DFT results

Calculations on the (100) surface of TaFeSi in Pnma (6.1 Å film) with r2SCAN+rVV10 yield a magnetic moment of 0.78 μB/atom.
Calculations on the (001) surface of CrB4 in Pnnm (8.5 Å film) with r2SCAN meta-GGA yield a magnetic moment of 0.11 μB/atom.
With r2SCAN meta-GGA, we obtain for monoclinic Fe₂SiGe in P2₁ a magnetic moment of 0.60 μB/atom. Measurements on FeSi0.5Ge0.5 (alloy, P213) find a saturation moment per atom of 0.1 μB (polycrystal, spontaneous moment).
Calculations on tetragonal Ti₄Zr₂CoRh₅ in I4/mmm with DFT (PBEsol) yield a magnetic moment of 0.04 μB/atom.
Calculations on the (010) surface of Ti3VO8 in Immm (9.7 Å film) with DFT (PBEsol) yield a magnetic moment of 0.08 μB/atom.
Calculations on cubic Be₆Mn₈Si₆O₂₄SeS in P23 with optB88-vdW+U (remark: not the ground state) yield a magnetic moment of 0.87 μB/atom.
With r2SCAN meta-GGA, we obtain for tetragonal MgPt₄Ni₄ in I4/mmm a magnetic moment of 0.44 μB/atom.
Calculations on tetragonal MnAlSi(001) surface in P4/nmm (11.4 Å film) with MS-B86bl yield a magnetic moment of 0.67 μB/atom.
With r2SCAN meta-GGA, we obtain for orthorhombic Fe₂Pt₃ in Fdd2 a magnetic moment of 1.52 μB/atom.
Calculations on tetragonal SrMnPdAs₂(100) surface in I-4m2 (4.2 Å film) with HSEsol yield a magnetic moment of 0.70 μB/atom.
With HSE06 hybrid DFT, we obtain for the (110) surface of Co5CuGa4 in P4/mmm (8.0 Å film) a magnetic moment of 0.85 μB/atom.
Calculations on triclinic Rh₂CoNi₅Ag₄ in P1 with DFT (PBEsol) yield a magnetic moment of 0.46 μB/atom.